* Ba2CaBi2 in Cmc2_1, orthorhombic, Bi_Ba defect: the study of a defect in DD-RSH-CAM (with r2SCAN+rVV10's lattice and size correction) depth of the defect donor level below the conduction band edge (DD-RSH-CAM functional) 0.66 eV, defect acceptor level above the VBM (DD-RSH-CAM) 0.81 eV, deepest defect level from the nearest band edge (DD-RSH-CAM) 0.66 eV
* Na2AgIn3 in Pmm2, orthorhombic: r2SCAN+rVV10 magnetization M 0.00 Bohr magnetons per atom
* ScZrN2 in R-3m, rhombohedral: DFT-r2SCAN Wulff-averaged surface energy 1.477 J/m², Wulff area fraction of the main facet family 100 %, flatness of the equilibrium crystal shape 1, elongation of the equilibrium crystal shape 1, sphericity of the Wulff shape 0.81, E_f of a 5 nm nanoparticle -1.934 eV/atom
* La3AgGeSe7 in P6_3, hexagonal: DFT-HSE06 calculated bandgap energy 2.30 eV
* Lu2ScNi9 in R3m, rhombohedral: DFT-r2SCAN density 9.58 g/cm³, E_compound − E_competing phases 1 meV atom⁻¹, cohesion energy 4.96 eV/atom, DOS at E_F 0.75 per eV per atom
* Y16Al15SiO48 in P-1: r2SCAN0 ΔE_f -3.64 eV/atom
* SnPO3F in P2_1/c, monoclinic: r2SCAN+rVV10 density 4.14 g/cm³, E_compound − E_competing phases -26 meV atom⁻¹, cohesion energy 5.02 eV/atom
* CrSnS3 in R-3, rhombohedral: DFT-HSE06 calculated bandgap energy 0.93 eV
* Rb16CoFe15F48 in Fmmm, orthorhombic: r2SCAN+U volume 14.5 Å^3/atom
* Bi2NiO6 in P4_2/mnm, tetragonal: r2SCAN+U ΔE_f -1.06 eV/atom
* Sr16RuSi7O32 in P1, triclinic, (100)-oriented surface: DFT-r2SCAN (remark: may be polar) γ_surf 0.92 J/m²
* ZnIrB4C16N16 in C2/m, monoclinic, (001)-oriented surface: r2SCAN+rVV10 γ_surf 0.23 J/m²
* GaHf4N3 in P63/mmc: DFT-r2SCAN shear modulus 131 GPa, Young's modulus E 326 GPa
* FeCo5Al4 in P4/mmm, tetragonal, (103)-oriented surface: DFT-r2SCAN γ_surf 2.61 J/m²
* Hf3OsCu2 in P4/mmm, tetragonal, (102)-oriented surface: DFT-r2SCAN vacuum work function 3.93 eV
* B2 ZrRu: DFT-r2SCAN average vacancy-set energy 2.15 eV
* Na2CdSnS4 in I-4, tetragonal: DFT-r2SCAN shear modulus 9 GPa, Young's modulus E 24 GPa
* V2MoRu in Fm-3m, cubic: DFT-r2SCAN elongation of the equilibrium crystal shape 1, flatness of the equilibrium crystal shape 1, Wulff area fraction of the main facet family 44 %, Wulff-averaged surface energy 3.155 J/m², E_f of a 5 nm nanoparticle 0.025 eV/atom, sphericity of the Wulff shape 0.97
* Ca4MgO5 in I4, tetragonal, gap: HSE06, wavelength: 589, thickness: 500: an independent-particle absorption spectrum (r2SCAN, shifted to HSE06's gap) calculated optical absorption edge minus bandgap 0.31 eV, refractive index at 589 nm 1.83, birefringence (λ = 589 nm) 0.002
* pyrochlore-type Sc2Si2O7, Sb_Si defect: r2SCAN, against HSE06's band edges donor ionization energy ΔE_D from the conduction band edge 0.87 eV, acceptor ionisation energy (E_A − E_V) 4.81 eV, distance of the deepest charge transition level from the closer band edge 0.87 eV, defect luminescence band maximum 4.22 eV, classical barrier for nonradiative carrier capture 6.69 eV
* Ca3Hf2O7 in Ccce, orthorhombic: r2SCAN+rVV10 ΔE_f -3.56 eV/atom
* GaIrO4 in P2_1/c, monoclinic: DFT-r2SCAN largest site-resolved magnetic moment 0.50 μB, magnetization 0.00 T, modulus of the electron spin polarization P(E_F) 0.00 %, FM stabilisation energy against the most favourable competing order -36 meV per magnetic atom
* Mg3NF3 in Pm-3m, cubic: DFT-HSE06 calculated minimum direct band gap 5.36 eV
* Ho2Pd2Pb in P4/mbm, tetragonal, (221)-oriented surface: DFT-r2SCAN γ_surf 1.16 J/m²
* Ca2In2O5 in Pnma, orthorhombic: DFT-r2SCAN density 5.07 g/cm³, E_compound − E_competing phases 70 meV atom⁻¹, cohesion energy 4.98 eV/atom
* Ni5O8 in R-3m, rhombohedral: DFT-r2SCAN volume 10.1 Å^3/atom
* TiNb3N4 in Pm-3m, cubic: DFT-r2SCAN shear modulus 148 GPa, Young's modulus E 383 GPa
* Sr2Ga7Ge in P4mm, tetragonal: r2SCAN+rVV10 shear modulus 30 GPa, Young's modulus E 78 GPa
* Nb3Zn3N in Fd-3m, cubic: DFT-r2SCAN minimum site-exchange energy of two unlike atoms 3.02 eV
* HfMn6Sn6 in P6/mmm, hexagonal: DFT-r2SCAN volume 18.7 Å^3/atom
* Pr2InGe2 in P4/mbm, (211) surface: DFT-r2SCAN γ_surf 0.88 J/m²
* Ti(CO3)2 in P2_1/c, monoclinic: HSEsol magnetization M 0.00 Bohr magnetons per atom